| crystal | case | theory | remark | shortest distance from the molecule's O to the surface's Zr [Å] | shortest distance from the molecule's Si to the surface's O [Å] | shortest distance from the molecule's O to the surface's H [Å] | elongation of the molecule's most stretched Si-O bond on adsorption [%] | net Bader charge of the adsorbed molecule [e] |
|---|---|---|---|---|---|---|---|---|
| hydroxylated m-ZrO2(-111) surface (4.5 bridging OH/nm²) | trimethoxy(propyl)silane adsorbed, 1.33 nm² cell | r2SCAN+rVV10 | includes a rearrangement of the surface | 2.20 | 1.84 | 1.50 | 11 | 0.14 |